Computed values

[r2SCAN-D4//ωB97X-D3(BJ)] gas-phase ion-pair formation e⁻ + Ni(allyl)2 → Ni(allyl)⁺ + allyl⁻ + e⁻ (remark: not checked against measurements): Eth (thermochemical, 0 K) = 9.93 eV
[r2SCAN+rVV10] amorphous fluorinated silicon oxide (SiOF) with 7 at.% fluorine (simulation cell Si36F8O68), reaction Si-F + NH3 → Si-NH2 + HF of one molecule with one Si-F bond, at one 1.58 Å bond picked as typical, with the attacked Si bonded to F at 1.58, O at 1.60, O at 1.61 and O at 1.61 Å, and the leaving F to 1 Si, before the molecule comes (remark: the glass is a bond-switching model): QTAIM charge of the attacked Si center = 3.28 e, atoms-in-molecules (AIM) net charge of the leaving fluorine = -0.85 e
[transition-state theory on rev-vdW-DF2//r2SCAN+rVV10] amorphous HfO2 with 6.7 OH per nm², reaction [C4H9O3P]H* + HfI4 → [C4H9O3P]HfI3* + HI at a full inhibitor layer of butylphosphonic acid (bound by BuPO3H2 + OH* → PC4H10O3* + H2O; 3.3 per nm²), less one molecule per cell,, 1.19 nm² cell, gas at 10 Pa (remark: not checked against measurements; one patch of a glass that a learned potential made; with estimated vibrations): log10 of the net rate per site in s⁻¹ at 150 °C, ignoring competing reactions = 2.6, log10 of the net rate per site in s⁻¹ at 250 °C, ignoring competing reactions = 2.6, log10 of the net rate per site in s⁻¹ at 350 °C, ignoring competing reactions = 2.1
[HSE06] interface-adjacent As vacancy in the Al2O3/In0.5Ga0.5As(001) heterostructure with a cation-terminated In0.5Ga0.5As surface, within the In0.5Ga0.5As layer, 7.9 Å from its lower (001) face (cation-terminated) adjoining Al2O3 at interface 2, first shell 2 Ga + 2 In (remark: one site in one model; this method missed its lab check): Fermi-contact term A_iso for Ga-69, atom of highest spin density, q = 0 = 1672.0 MHz